Calculations on Ti(OiPr)4 adsorbed on a free monolayer of WS2 (coverage 0.72 per nm², intact) with r2SCAN+rVV10 yield a closest nonbonded contact between adsorbate Ti and surface S of 3.37 Å and a largest Δr(Ti–O) upon adsorption of -0.026 Å.